First-principles data

crystal & system & method & remark & result \\
\hline
α-cristobalite SiO2(101) with 4.9 single silanols per nm² & band of the bend of CH bonded to two C and O (mixed with the umbrella of CH3 bonded to C; 2 modes per cell) at the reacting site after the step O-SiMe3* + AlMe2(OiPr) → O-AlMe(OiPr)* + SiMe4 (earlier: SiMe3(NMe2) binds at O-H and loses NMe2 as HNMe2), 1.6 nm² cell & rev-vdW-DF2 & not checked against measurements; the product may have lower forms & infrared intensity (per cell, field normal to the surface) 9.1 km/mol \\
β-Si3N4(0001) with NH2 and NH coverages of 6.0 and 6.0 nm⁻² & band of the rock of NH2 bonded to Si (2 modes per cell) at the reacting site after the step N-H* + SiPh(OMe)3 → N-SiPh(OMe)2* + MeOH, in-plane cell area of 1.5 nm² & r²SCAN+rVV10 & not checked against measurements; the product may have lower forms & infrared intensity (per cell, field normal to the surface) 17 km/mol \\
pristine Si(001)(2×1) & band of the antisymmetric C-H stretch of CH3 bonded to Si (2 modes per cell) at the reacting site after the step SiH3CH3(g) → SiH2CH3* + H* (at neighbouring atoms of two dimers in one row (bare Ge and bare Ge)), in-plane cell area of 2.4 nm² & GGA-PBEsol & not checked against measurements; the product may have lower forms & infrared intensity (per cell, field normal to the surface) 0.1 km/mol \\
bare Mo(110) & band of the antisymmetric deformation of CH3 bonded to three Mo (the higher in wavenumber of 2 such; one mode per cell) at the reacting site after the step AlMe2(OiPr) → AlMe(OiPr)* + Me*, 1.1 nm² cell & r²SCAN+rVV10 & not checked against measurements; the product may have lower forms & infrared intensity (per cell, field normal to the surface) 0.0 km/mol \\
amorphous InGaZnO4 with 6.9 OH per nm² & band of the O-H stretch of weakly hydrogen-bonded OH bonded to Ga and In (one mode per cell) at the reacting site after the step O-H* + Si2Cl6 → O-Si(SiCl3)Cl2* + HCl (SiCl3 = trichlorosilyl), 1.2 nm² cell & r²SCAN+rVV10 & not checked against measurements; one small patch, and a learned potential made the glass; the product may have lower forms & infrared intensity (per cell, field normal to the surface) 53 km/mol \\
hydroxylated m-HfO2(001) with 7.6 bridging OH/nm² & band of the bend of OH bonded to two Hf (mixed with the bend of OH bonded to three Hf; the 4th highest in wavenumber of 4 such; one mode per cell) at the reacting site after the step O-H* + HfCl4 → O-HfCl3* + HCl, in-plane cell area of 1.1 nm² & GGA-PBEsol & not checked against measurements; the product may have lower forms; less sure, as it couples to atoms that were held; rough, from few k-points & infrared intensity (per cell, summed over both in-plane directions) 54 km/mol \\
bare Ru(0001) & band of the antisymmetric C-H stretch of CH3 bonded to C (2 modes per cell) at the reacting site after the step EtSH → SEt* + H* (EtSH dissociates at a bond to H), 1.0 nm² cell & GGA-PBEsol & not checked against measurements; the product may have lower forms & infrared intensity (per cell, field normal to the surface) 3.2 km/mol \\